Simulation summary

1. Zr2NbB6 (space group No. 191): r²SCAN worst-axis resistivity scaling figure of merit ρ_0 × λ 14.4 ×10⁻¹⁶ Ω m²
2. Li2Sm2Ge3 (space group No. 63): r²SCAN worst-axis resistivity scaling figure of merit ρ_0 × λ 117 ×10⁻¹⁶ Ω m²
3. Y3RhIn3Ge2 (space group No. 189): r²SCAN worst-axis resistivity scaling figure of merit ρ_0 × λ 39.8 ×10⁻¹⁶ Ω m²
4. Sc4Pd2Zn (space group No. 166): r²SCAN worst-axis resistivity scaling figure of merit ρ_0 × λ 21.2 ×10⁻¹⁶ Ω m²
5. Nb3Fe5Co3Al (space group P3m1): r²SCAN worst-axis resistivity scaling figure of merit ρ_0 × λ 22.8 ×10⁻¹⁶ Ω m², spin polarization of the current 24 %
6. Cu6ZnGa2 (space group No. 12): r²SCAN worst-axis resistivity scaling figure of merit ρ_0 × λ 8.54 ×10⁻¹⁶ Ω m²
7. Sr3Al8 (space group No. 71): r²SCAN worst-axis resistivity scaling figure of merit ρ_0 × λ 84.6 ×10⁻¹⁶ Ω m²
8. Mg2Au3Al (space group Cmmm): r²SCAN worst-axis resistivity scaling figure of merit ρ_0 × λ 11.7 ×10⁻¹⁶ Ω m²
9. Nb2Pd3Cu (space group P4/mmm): r²SCAN worst-axis resistivity scaling figure of merit ρ_0 × λ 11.3 ×10⁻¹⁶ Ω m²
10. MnNi5Sb (space group No. 123): r²SCAN worst-axis resistivity scaling figure of merit ρ_0 × λ 14.3 ×10⁻¹⁶ Ω m², spin polarization of the current 55 %
11. AgPdF4 (space group No. 140): r²SCAN worst-axis resistivity scaling figure of merit ρ_0 × λ 93.2 ×10⁻¹⁶ Ω m², spin polarization of the current -99 %
12. BiCu3S4 (space group Pmn21): r²SCAN worst-axis resistivity scaling figure of merit ρ_0 × λ 31.4 ×10⁻¹⁶ Ω m²
13. HfTiPdAu (space group P4mm): r²SCAN worst-axis resistivity scaling figure of merit ρ_0 × λ 21.0 ×10⁻¹⁶ Ω m²
14. V2CoNi (space group No. 123): r²SCAN worst-axis resistivity scaling figure of merit ρ_0 × λ 9.79 ×10⁻¹⁶ Ω m²
15. MgRh2 (space group Cm): r²SCAN worst-axis resistivity scaling figure of merit ρ_0 × λ 17.4 ×10⁻¹⁶ Ω m²
16. Zr5As2Te4 (space group R-3m): r²SCAN+rVV10 worst-axis resistivity scaling figure of merit ρ_0 × λ 149 ×10⁻¹⁶ Ω m²